Calculated properties

In experiments on NiSb (breithauptite, niccolite type, P63/mmc), the density is 8.639 g/cm³ (298 K, X-ray diffraction). nickel antimonide (NiSb) [Fm-3m, No. 225] was studied in DFT-r2SCAN, where its density equals 8.420 g/cm^3, its average nearest-neighbour interatomic distance equals 2.611 angstrom, its length of lattice vector a equals 5.221 angstrom and its d_min(Ni–any atom) equals 2.611 angstrom.
Y3Sc2AlN6 [P2/m] was studied in PET-OMat-S (machine-learned potential), where its average volume per atom equals 12.9 Å³/atom.